{"compound": "amorphous InGaZnO4", "system": "reaction Ga-O + H2O → Ga-OH + H-O of one molecule with one Ga-O bond, at one 1.87 Å bond picked as typical, with the attacked Ga bonded to 5 O, and the leaving O to 1 Ga, 2 Zn and 1 In at angles of 103°, 106° and 131° to the bond", "method": "r2SCAN+rVV10", "remark": "a learned potential made the glass; other bonds change too", "zero-point correction to the energy of the molecule beside the bond before it reacts (relative to the free gas and the empty glass) [eV]": 0.09}
{"compound": "SrTiO3 with an amorphous structure", "system": "reaction Sr-O + NH3 → Sr-NH2 + H-O of one molecule with one Sr-O bond, site picked for a low product: 2.61 Å bond, attacked Sr coordinated by 8 O, leaving O coordinated by 1 Ti and 3 Sr at 87°, 104°, 159° to the bond", "method": "r2SCAN+rVV10", "remark": "a learned potential made the glass; other bonds change too", "zero-point correction to the energy of the molecule beside the bond before it reacts (relative to the free gas and the empty glass) [eV]": 0.15}
{"compound": "amorphous Al3O3N", "system": "reaction Al-O + NH3 → Al-NH2 + H-O of one molecule with one Al-O bond, at one 1.86 Å bond picked as typical, with the attacked Al bonded to 5 O and 1 N, and the leaving O to 3 Al at angles of 129° and 140° to the bond", "method": "r2SCAN+rVV10", "remark": "a learned potential made the glass; other bonds change too; includes a lasting rearrangement of the glass", "zero-point correction to the energy of the molecule beside the bond before it reacts (relative to the free gas and the empty glass) [eV]": 0.18, "zero-point correction to the reaction energy (from the free gas and the empty glass) [eV]": 0.13}
{"compound": "GeSe with an amorphous structure", "system": "reaction Ge-Se + HCl → Ge-Cl + H-Se of one molecule with one Ge-Se bond, for one 2.55 Å Ge–Se bond chosen for its low-energy transition state, attacked Ge coordinated by 2 Se, leaving Se by 2 Ge, Ge–Se–Ge angle 107°", "method": "r2SCAN+rVV10", "remark": "a learned potential made the glass", "zero-point correction to the energy of the molecule beside the bond before it reacts (relative to the free gas and the empty glass) [eV]": 0.03}
{"compound": "organosilicate glass (SiCOH) with one methyl group to three Si (modelled as Si30C10O55H30)", "system": "reaction Si-O + CH3OH → Si-OCH3 + H-O of one molecule with one Si-O bond, at one 1.63 Å bond picked for a low transition state, with the attacked Si bonded to 4 O, and the leaving O to 2 Si at an angle of 126° to the bond", "method": "r2SCAN+rVV10", "remark": "the glass is a bond-switching model", "zero-point correction to the energy of the molecule beside the bond before it reacts (relative to the free gas and the empty glass) [eV]": 0.04, "zero-point correction to the transition-state energy (relative to the free gas and the empty glass) [eV]": -0.05, "zero-point correction to the reaction energy (from the free gas and the empty glass) [eV]": 0.06}
{"compound": "Zn2SiO4 with an amorphous structure", "system": "reaction Zn-O + H2 → Zn-H + H-O of one molecule with one Zn-O bond, one site picked for a low TS, d(Zn–O) = 3.36 Å, CN(attacked Zn) = 3 O, CN(leaving O) = 1 Si + 2 Zn, angles to the bond at O = 65°, 113°, 139°", "method": "r2SCAN+rVV10", "remark": "a learned potential made the glass; other bonds change too; counted from a lower form of the glass", "zero-point correction to the energy of the molecule beside the bond before it reacts (relative to the free gas and the empty glass) [eV]": 0.10}
{"compound": "H-free a-SiO_xC_y with 9 at.% C (cell composition Si42C10O64)", "system": "reaction Si-C + H2S → Si-SH + H-C of one molecule with one Si-C bond, at one 1.97 Å Si–C bond picked for a low product, with the attacked Si bonded to 3 O and 1 C, and the leaving C to 4 Si at 100°, 110° and 111° to the bond", "method": "r2SCAN+rVV10", "remark": "the glass is a bond-switching model", "zero-point correction to the energy of the molecule beside the bond before it reacts (relative to the free gas and the empty glass) [eV]": 0.05, "zero-point correction to the reaction energy (from the free gas and the empty glass) [eV]": 0.16}
{"compound": "amorphous MgSiO3", "system": "reaction Si-O + H2 → Si-H + H-O of one molecule with one Si-O bond, at one 1.73 Å bond picked as typical, with the attacked Si bonded to 4 O, and the leaving O to 2 Si and 1 Mg at angles of 94° and 158° to the bond", "method": "r2SCAN+rVV10", "remark": "a learned potential made the glass", "zero-point correction to the energy of the molecule beside the bond before it reacts (relative to the free gas and the empty glass) [eV]": 0.23}
{"compound": "amorphous SiO_x network with stoichiometry x = 1.5 (represented by Si44O66)", "system": "reaction Si-Si + HCl → Si-Cl + H-Si of one molecule with one Si-Si bond, at one representative 2.37 Å bond, attacked Si coordinated to 3 O and 1 Si, leaving Si coordinated to 2 O and 2 Si at 99°, 109° and 117° to that bond", "method": "r2SCAN+rVV10", "remark": "the glass is a bond-switching model", "zero-point correction to the energy of the molecule beside the bond before it reacts (relative to the free gas and the empty glass) [eV]": 0.07, "zero-point correction to the reaction energy (from the free gas and the empty glass) [eV]": 0.10}
{"compound": "amorphous hydrogenated silicon carbonitride (a-SiCN:H) containing 21 at.% hydrogen (Si46N32C26H28 model)", "system": "reaction Si-H + HCl → Si-Cl + H2 of one molecule with one Si-H bond, single 1.5 Å bond chosen as typical, d(Si–H) = 1.50 Å and d(Si–C) = 1.78, 1.82, 1.97 Å at the attacked Si, leaving H coordinated to 1 Si", "method": "r2SCAN+rVV10", "remark": "the glass is a bond-switching model; this glass's gap and easiest reactions may be those of defects", "zero-point correction to the energy of the molecule beside the bond before it reacts (relative to the free gas and the empty glass) [eV]": 0.05, "zero-point correction to the reaction energy (from the free gas and the empty glass, with the by-product removed to the gas) [eV]": -0.10}
{"compound": "amorphous Si28B6P4O75 (BPSG, 3 B : 2 P : 14 Si)", "system": "reaction B-O + CH3OH → B-OCH3 + H-O of one molecule with one B-O bond, at a representative 1.36 Å B–O bond, attacked B coordinated by 3 O, leaving O by 1 B and 1 Si, B–O–Si angle 139°", "method": "r2SCAN+rVV10", "remark": "the glass is a bond-switching model; other bonds change too", "zero-point correction to the energy of the molecule beside the bond before it reacts (relative to the free gas and the empty glass) [eV]": 0.12}
{"compound": "borosilicate glass with a 4:15 molar ratio of boron to silicon (model composition Si30B8O72)", "system": "reaction Si-O + NH3 → Si-NH2 + H-O of one molecule with one Si-O bond, one representative site, d(Si–O) = 1.61 Å, ∠Si–O–Si = 148°, attacked Si bound to 4 O, leaving O to 2 Si", "method": "r2SCAN+rVV10", "remark": "the glass is a bond-switching model", "zero-point correction to the energy of the molecule beside the bond before it reacts (relative to the free gas and the empty glass) [eV]": 0.03, "zero-point correction to the transition-state energy (relative to the free gas and the empty glass) [eV]": 0.05, "zero-point correction to the reaction energy (from the free gas and the empty glass) [eV]": 0.09}
{"compound": "a-Si:H supercell of composition H12Si108 (hydrogen atomic fraction 10%)", "system": "reaction Si-H + H2S → Si-SH + H2 of one molecule with one Si-H bond, one 1.5 Å Si–H bond chosen for a low-energy product, attacked Si bonded to 1 H and 3 Si, leaving H bonded to 1 Si", "method": "r2SCAN+rVV10", "remark": "a learned potential made the glass; other bonds change too; some cells of the glass have a lower form", "zero-point correction to the energy of the molecule beside the bond before it reacts (relative to the free gas and the empty glass) [eV]": 0.07}
{"compound": "non-crystalline SiBCN with 8 atom % H (represented by Si28B24N54C8H10)", "system": "reaction B-C + CH3OH → B-OCH3 + H-C of one molecule with one B-C bond, for a single 1.53 Å bond selected for its low transition-state energy, attacked B coordinated by 2 N and 1 C, leaving C by 2 B and 2 Si at 86°, 113° and 129° to that bond", "method": "r2SCAN+rVV10", "remark": "the glass is a bond-switching model; this glass's gap and easiest reactions may be those of defects", "zero-point correction to the energy of the molecule beside the bond before it reacts (relative to the free gas and the empty glass) [eV]": 0.05, "zero-point correction to the transition-state energy (relative to the free gas and the empty glass) [eV]": -0.07, "zero-point correction to the reaction energy (from the free gas and the empty glass) [eV]": 0.09}
{"compound": "Nb2O5 with an amorphous structure", "system": "reaction Nb-O + HF → Nb-F + H-O of one molecule with one Nb-O bond, one representative site, d(Nb–O) = 2 Å, ∠Nb–O–Nb = 163°, attacked Nb bound to 6 O, leaving O to 2 Nb", "method": "r2SCAN+rVV10", "remark": "a learned potential made the glass; other bonds change too", "zero-point correction to the energy of the molecule beside the bond before it reacts (relative to the free gas and the empty glass) [eV]": 0.03}
{"compound": "Si36O75H6 model of amorphous SiO2 with a 1:6 OH-to-Si ratio", "system": "reaction Si-OH + H2S → Si-SH + H2O of one molecule with one Si-OH bond, for a representative 1.61 Å bond between the Si under attack (bound to 4 O) and the leaving-group O (bound to 1 H and 1 Si, bond angle 120°)", "method": "r2SCAN+rVV10", "remark": "the glass is a bond-switching model", "zero-point correction to the energy of the molecule beside the bond before it reacts (relative to the free gas and the empty glass) [eV]": 0.07, "zero-point correction to the transition-state energy (relative to the free gas and the empty glass) [eV]": 0.01, "zero-point correction to the reaction energy (from the free gas and the empty glass, with the by-product removed to the gas) [eV]": 0.05}
{"compound": "Si22C22O33H66 model of organosilicate glass (SiCOH) with a methyl-to-silicon ratio of 1", "system": "reaction Si-CH3 + HBr → Si-Br + CH4 of one molecule with one Si-CH3 bond, at one typical 1.84 Å bond, attacked Si bonded to O at 1.63, 1.63, 1.63 Å and C at 1.84 Å, leaving C bonded to 3 H and 1 Si at 111°, 111° and 111° to the bond", "method": "r2SCAN+rVV10", "remark": "the glass is a bond-switching model", "zero-point correction to the energy of the molecule beside the bond before it reacts (relative to the free gas and the empty glass) [eV]": 0.06, "zero-point correction to the transition-state energy (relative to the free gas and the empty glass) [eV]": 0.09, "zero-point correction to the reaction energy (from the free gas and the empty glass, with the by-product removed to the gas) [eV]": 0.07}
{"compound": "amorphous ZnSnO3", "system": "reaction Sn-O + NH3 → Sn-NH2 + H-O of one molecule with one Sn-O bond, at one 2.06 Å bond picked as typical, with the attacked Sn bonded to 6 O, and the leaving O to 2 Zn and 2 Sn at angles of 91°, 98° and 104° to the bond", "method": "r2SCAN+rVV10", "remark": "a learned potential made the glass; other bonds change too; includes a lasting rearrangement of the glass", "zero-point correction to the energy of the molecule beside the bond before it reacts (relative to the free gas and the empty glass) [eV]": 0.17}
{"compound": "GeSe2 with an amorphous structure", "system": "reaction Ge-Se + H2S → Ge-SH + H-Se of one molecule with one Ge-Se bond, at one 2.39 Å bond picked as typical, with the attacked Ge bonded to 4 Se, and the leaving Se to 1 Se and 1 Ge at an angle of 102° to the bond", "method": "r2SCAN+rVV10", "remark": "a learned potential made the glass; includes a lasting rearrangement of the glass", "zero-point correction to the energy of the molecule beside the bond before it reacts (relative to the free gas and the empty glass) [eV]": 0.07, "zero-point correction to the reaction energy (from the free gas and the empty glass) [eV]": 0.05}